DFT results

[PBEsol] rhodium metal in Fm-3m, #225, Mo solute atom at the (111) surface, Mo dopant occupying a surface Rh lattice site in the middle of the terrace, one dopant per 8.0 Å step length, non-reconstructed (332) vicinal slab, 12.3 Å terraces, close-packed B-step with a triangular microfacet: μ(Mo) = 0.0 μ_B